In the lab, In1 P1 (F-43m) shows a formation enthalpy of -88.7 kJ/mol (298 K). AM05 predicts that In1 P1 (remark: doubtful: it includes the strain energy of another functional's geometry) has a formation energy of -0.2 eV per atom. GGA-PBE gives Ge1 Si3 Sn2 in Imm2, No. 44 a lattice constant a of 4.126 Å, a lattice constant b of 4.172 Å and a lattice constant c of 17.86 Å.